{"formula": "LaRhP2", "sg": "R-3m", "xc": "r2SCAN meta-GGA", "minimum Rh–P interatomic distance [Å]": 2.47, "minimum La–P interatomic distance [Å]": 2.92}
{"formula": "K2Cu2TeO6", "sg": "C2/m", "xc": "r2SCAN meta-GGA", "minimum Te–O interatomic distance [Å]": 1.92, "minimum Cu–O interatomic distance [Å]": 1.98, "minimum K–O interatomic distance [Å]": 2.58}
{"formula": "NaTc2Br8", "sg": "P-1", "xc": "r2SCAN+rVV10", "minimum Tc–Br interatomic distance [Å]": 2.44, "minimum Na–Br interatomic distance [Å]": 2.85}
{"formula": "Cs3Ba2CeO6", "sg": "C2/m", "xc": "r2SCAN meta-GGA", "minimum Ce–O interatomic distance [Å]": 2.26, "minimum Ba–O interatomic distance [Å]": 2.70, "minimum Cs–O interatomic distance [Å]": 3.00}